Simulation summary

With DFT-r2SCAN, we obtain for the (010) facet of Cd$_{2}$HgS$_{2}$Se (space group Imm2) (8.4 Å film) a specific surface energy of 0.3 J m⁻².

Calculations on the (010) facet of Ag$_{8}$Cu (space group P-1) (9.7 Å film) with DFT-r2SCAN yield a specific surface energy of 1.1 J m⁻².

Calculations on the (001) surface of NiSbTe (space group P213) (12.5 Å film) with SevenNet-0 (machine-learned potential) yield a specific surface energy of 0.3 J m⁻².

Calculations on the (11-20) facet of SrAl$_{2}$ (space group P6/mmm) (6.9 Å film) with DFT-PBEsol (remark: doubtful: the reference from which the result counts may be unsound) yield a specific surface energy of 1.1 J m⁻².

Calculations on the (010) facet of Y$_{2}$CrMoCSi$_{2}$ (space group Cm) (7.4 Å film) with PET-OMat-S (machine-learned potential) yield a specific surface energy of 1.9 J m⁻².

With HISS, we obtain for the (001) facet of Y$_{3}$Ag$_{8}$ (space group C2/m) (10.9 Å film) (remark: doubtful: it includes the strain energy of another functional's geometry) a specific surface energy of 1.2 J m⁻².

Calculations on the (11-20) facet of Ru$_{3}$RhPt$_{2}$ (space group P3m1) (5.4 Å film) with PET-MAD-S 1.6 (machine-learned potential) yield a specific surface energy of 2.8 J m⁻².

With PET-OMat-S (machine-learned potential), we obtain for the (100) surface of CaLa2ThN4 (space group I4/mmm) (5.1 Å film) a specific surface energy of 0.5 J m⁻².

With r2SCAN+SOC, we obtain for the (010) surface of Sc4HfN5 (space group Immm) (8.9 Å film) (remark: doubtful: it includes the strain energy of another functional's geometry) a specific surface energy of 1.5 J m⁻².

With PET-MAD-S 1.6+D3(BJ) (machine-learned potential), we obtain for the (010) surface of FrZnI3 (space group Cmc21) (22.1 Å film) a specific surface energy of 0.2 J m⁻².

With HSE12s, we obtain for the (100) facet of MgZrRh (space group P4/nmm) (13.0 Å film) (remark: doubtful: it includes the strain energy of another functional's geometry) a specific surface energy of 1.8 J m⁻².

Calculations on the (10-10) surface of MoNi3 (space group P63/mmc) (4.3 Å film) with DFT-HSE06 (remark: doubtful: it includes the strain energy of another functional's geometry) yield a specific surface energy of 2.4 J m⁻².

With DFT-PBEsol, we obtain for the (110) facet of HfFeB$_{4}$ (space group Cmmm) (11.1 Å film) a specific surface energy of 3.5 J m⁻².

Calculations on the (001) surface of W3Mo2Ge2Si8 (space group C2/m) (11.4 Å film) with PET-OMAD-S (machine-learned potential) yield a specific surface energy of 2.1 J m⁻².

With optPBE-vdW, we obtain for the (110) facet of NiAu$_{4}$Cu$_{5}$ (space group P4/mmm) (6.2 Å film) (remark: doubtful: it includes the strain energy of another functional's geometry) a specific surface energy of 1.3 J m⁻².

Calculations on the (11-20) facet of CsRbAuCl (space group R3m) (14.4 Å film) with DFT-r2SCAN yield a specific surface energy of 0.2 J m⁻².